Computed values

PET-OMAD-S (machine-learned potential) predicts that tetragonal ordered Mg₀.₅Zn₀.₅Se (I4̄2d) has a min. optical phonon freq. at Γ (imag. as negative) of 67.33 cm^-1, a mean phonon thermal conductivity κ_ph at a temperature of 300 K of 10.13 W/m·K, a κ_L perpendicular to c at room temperature of 10.20 W/m·K, a c-axis phonon thermal conductivity κ_ph at room temperature of 10.00 W/m·K and an isotropic average of the lattice thermal conductivity tensor at room temperature in the absence of isotopic disorder of 10.48 W/m·K.